PBEsol run on orthorhombic PtNi5 in Pmmm, under uniaxial strain of -3% in the [001] direction, other dimensions fixed finished: density of states N(E) averaged over approximately EF ± 0.2 eV = 1.615 states/eV per atom, spin polarization near EF = -74.73 %, largest on-site spin moment = 0.679 Bohr magnetons
LDA run on cubic nickel monoantimonide in Fm-3m finished: density of states N(E) averaged over approximately EF ± 0.2 eV = 0.625 states/eV per atom, Fermi velocity averaged over the Fermi surface = 8.926 10⁵ m/s, ΔE (vs. P63/mmc phase) = 315.7 meV per atom
LDA run on ε-dititanium nitride, ε_biax = -2.4% in the (001) plane finished: density of states N(E) averaged over approximately EF ± 0.2 eV = 0.491 states/eV per atom, strain energy Es = 22.55 meV per atom, mean in-plane stress (negative in compression) = -12.92 GPa
AM05 run on tetragonal TiNiCuLi in P4mm (remark: doubtful: the average over energy may be far from the value at the Fermi level itself, and can even change the other way) finished: density of states N(E) averaged over approximately EF ± 0.2 eV = 0.880 states/eV per atom
PBEsol run on trigonal ordered Mo0.5W0.5 in P3m1, with the lattice vectors of TiW finished: density of states N(E) averaged over approximately EF ± 0.2 eV = 1.045 states/eV per atom
PBEsol run on tetragonal HfCoNiSi2 in I-4m2 finished: density of states N(E) averaged over approximately EF ± 0.2 eV = 0.692 states/eV per atom, spin polarization near EF = 5.24 %, largest on-site spin moment = 0.289 Bohr magnetons
PBE run on orthorhombic PtNiGe2 in Pmc21, ε_biax = -1.2% in the (001) plane finished: density of states N(E) averaged over approximately EF ± 0.2 eV = 0.309 states/eV per atom, strain energy Es = 2.173 meV per atom, mean in-plane stress (negative in compression) = -1.795 GPa
PBE run on hexagonal AuInO2 in P63/mmc (remark: doubtful) finished: density of states N(E) averaged over approximately EF ± 0.2 eV = 0.076 states/eV per atom
PBE+D3 run on trigonal copper(I) gallium oxide in P3m1 finished: density of states N(E) averaged over approximately EF ± 0.2 eV = 0.403 states/eV per atom, Fermi velocity averaged over the Fermi surface = 1.237 10⁵ m/s
LDA run on hexagonal SnWTe4 in P-6m2, ε_biax = +1.5% in the (0001) plane finished: density of states N(E) averaged over approximately EF ± 0.2 eV = 0.381 states/eV per atom
r2SCAN run on orthorhombic ordered Hf0.5Ti1.5CN in Pmm2, [010] axis strained uniaxially by -3% finished: density of states N(E) averaged over approximately EF ± 0.2 eV = 0.245 states/eV per atom
PBE run on orthorhombic CaCdZn in Ima2, ε_biax = -1.5% in the (001) plane finished: density of states N(E) averaged over approximately EF ± 0.2 eV = 0.554 states/eV per atom, strain energy Es = 3.682 meV per atom, mean in-plane stress (negative in compression) = -1.466 GPa
revPBE run on rhombohedral SrHfP2 in R-3m, at 1.5 GPa finished: density of states N(E) averaged over approximately EF ± 0.2 eV = 0.135 states/eV per atom
LAK run on orthorhombic TaRuO4 in Cmmm finished: density of states N(E) averaged over approximately EF ± 0.2 eV = 0.271 states/eV per atom, spin polarization near EF = -83.60 %, largest on-site spin moment = 0.782 Bohr magnetons
PBE run on LaMnZn2 in P4/mmm, -0.75% biaxial strain in the (001) plane finished: density of states N(E) averaged over approximately EF ± 0.2 eV = 0.753 states/eV per atom, Fermi velocity averaged over the Fermi surface = 3.841 10⁵ m/s, spin polarization near EF = -10.21 %, largest on-site spin moment = 3.325 Bohr magnetons
PBE run on WHfSi2 in P-6m2, on the lattice of WTiSi2 finished: density of states N(E) averaged over approximately EF ± 0.2 eV = 0.397 states/eV per atom, Fermi velocity averaged over the Fermi surface = 4.907 10⁵ m/s
r²SCAN+rVV10 run on trigonal AlB3N3As in P3m1 finished: density of states N(E) averaged over approximately EF ± 0.2 eV = 0.106 states/eV per atom
PBE+U run on trigonal ordered In0.5Ga0.5FeO3 in P-3m1, non-spin-polarized finished: density of states N(E) averaged over approximately EF ± 0.2 eV = 0.325 states/eV per atom
PBE run on orthorhombic platinum monosilicide finished: density of states N(E) averaged over approximately EF ± 0.2 eV = 0.238 states/eV per atom, Voigt–Reuss–Hill shear modulus = 67.35 GPa, VRH Young's modulus = 178.8 GPa
PBEsol run on inverse Heusler Fe2NiSi, at 15 GPa finished: density of states N(E) averaged over approximately EF ± 0.2 eV = 1.028 states/eV per atom, Fermi velocity averaged over the Fermi surface = 2.678 10⁵ m/s, spin polarization near EF = -49.90 %, largest on-site spin moment = 2.345 Bohr magnetons
PBEsol run on L12 TiAl3 in Pm-3m finished: density of states N(E) averaged over approximately EF ± 0.2 eV = 0.579 states/eV per atom, Fermi velocity averaged over the Fermi surface = 5.227 10⁵ m/s, ΔE (vs. C2/m phase) = -222.3 meV per atom
PBE run on orthorhombic AuZn2Ga2 in Ccc2 (remark: doubtful: the k-mesh, or the interpolation on it, may be too coarse) finished: density of states N(E) averaged over approximately EF ± 0.2 eV = 0.308 states/eV per atom
WC run on hexagonal MoFeSn in P63/mmc finished: density of states N(E) averaged over approximately EF ± 0.2 eV = 0.865 states/eV per atom, largest on-site spin moment = 1.932 Bohr magnetons
AM05 run on trigonal CdHgSbCl in P3m1 finished: density of states N(E) averaged over approximately EF ± 0.2 eV = 0.225 states/eV per atom, Fermi velocity averaged over the Fermi surface = 3.870 10⁵ m/s
PBEsol run on cubic Zr3TaC4 in Pm-3m finished: density of states N(E) averaged over approximately EF ± 0.2 eV = 0.207 states/eV per atom, Voigt–Reuss–Hill shear modulus = 190.7 GPa, VRH Young's modulus = 460.6 GPa, elastic constant C11 = 555.2 GPa, elastic constant C12 = 116.2 GPa, elastic constant C44 = 173.6 GPa
PBE run on orthorhombic ordered RuGe0.5Si0.5 in Pmc21 finished: density of states N(E) averaged over approximately EF ± 0.2 eV = 0.707 states/eV per atom
PBE run on monoclinic EuZnAlP2 in P21/m, [010] axis strained uniaxially by +0.75% (remark: doubtful) finished: density of states N(E) averaged over approximately EF ± 0.2 eV = 0.308 states/eV per atom, spin polarization near EF = 18.59 %, strain energy Es = 0.186 meV per atom
LDA run on metallic silver finished: density of states N(E) averaged over approximately EF ± 0.2 eV = 0.276 states/eV per atom, Fermi velocity averaged over the Fermi surface = 13.87 10⁵ m/s
PBEsol run on cubic Ru2CoSn in Fm-3m finished: density of states N(E) averaged over approximately EF ± 0.2 eV = 1.589 states/eV per atom, Fermi velocity averaged over the Fermi surface = 2.055 10⁵ m/s, spin polarization near EF = -25.32 %, Voigt–Reuss–Hill shear modulus = 74.05 GPa, VRH Young's modulus = 199.5 GPa, elastic constant C11 = 281.7 GPa
RPBE run on Ca2AuAlO4 in P4/mmm finished: density of states N(E) averaged over approximately EF ± 0.2 eV = 0.189 states/eV per atom
LDA run on tetragonal FePtNi6 in P4/mmm, [100]–[001] shear strain: +2.25% finished: density of states N(E) averaged over approximately EF ± 0.2 eV = 1.344 states/eV per atom, spin polarization near EF = -53.26 %, largest on-site spin moment = 2.701 Bohr magnetons
LDA+SOC run on 1T-TiSe2 in P-3m1, -1.2% biaxial strain in the (0001) plane finished: density of states N(E) averaged over approximately EF ± 0.2 eV = 0.338 states/eV per atom, Fermi velocity averaged over the Fermi surface = 4.401 10⁵ m/s